According to LAK on r2SCAN geometries, an In atom (bonded to 4 O; to 5 O without the defect; 2.06 Å from the defect) at an O vacancy (charge +2; the missing O was bonded to 1 In and 2 Ga; nearest metals In at 2.1 Å, Ga at 2.6 Å, Ga at 2.6 Å, In at 3.3 Å and Zn at 3.4 Å) in amorphous InGaZnO4 of low density (5.53 g/cm³) (remark: such values missed their lab check, which had only other elements; a learned potential made the glass; the sign means little, as η is near 1) has a ¹¹⁵In quadrupolar coupling constant C_Q of -415 MHz.